Calculated properties

- AlN, Ge–vacancy defect pair (Ge_{Al}–V_{N}), charge -3, spin 1/2, about Cs symmetry, nucleus: N with 4 Al at 1.80 to 2.14 Å, 3.0 Å from the atom with the most spin: PBEsol on HSE06 geometries isotropic ¹⁴N hyperfine coupling a 3.78 MHz, axial ¹⁴N hyperfine coupling b (A∥ = a + 2b) 1.03 MHz, quadrupole coupling eQVzz/h of ¹⁴N -0.44 MHz, net spin on the atom (in its Voronoi cell) 0.021 electrons
- GaN, Ru substituting for Ga (Ru_{Ga}), charge 0, spin 1/2, about Cs symmetry, nucleus: N with 3 Ga at 1.91 to 1.95 Å and 1 Ru at 2.03 Å, 2.03 Å from the atom with the most spin, mean of 2 alike: PBEsol on HSE06 geometries isotropic ¹⁴N hyperfine coupling a 12.5 MHz, axial ¹⁴N hyperfine coupling b (A∥ = a + 2b) 3.97 MHz, quadrupole coupling eQVzz/h of ¹⁴N -0.45 MHz, net spin on the atom (in its Voronoi cell) 0.080 electrons